Calculated properties

| compound | case | method | remark | result |
|---|---|---|---|---|
| amorphous SiO2 surface with an OH density of 4.1 nm⁻² | ZrCl4 adsorbed, A = 1.45 nm², P = 10 Pa | transition-state theory on rev-vdW-DF2//r2SCAN+rVV10 | not checked against measurements; one patch of a glass that a learned potential made; the slab has a lower form | lg θeq for molecular adsorption at 250 °C, with no reactions considered -4.3 |
| theta-Al2O3 (100) slab model (space group C2/m, 6 cation layers, no substrate) | indexed using lattice parameters 11.8, 2.9 and 5.6 Å, 2×1 simulation cell, 1 H2O per 33 Å² added to each of the two surfaces | LDA on r2SCAN+rVV10 geometries | the same calculation in r2SCAN+rVV10 missed its lab check | E_surf (mean of both faces, relative to the crystal and free H2O at 0 K) 0.4 J/m²; ΔE_ads per H2O vs. the bare slab (exothermic if negative) -0.965 eV |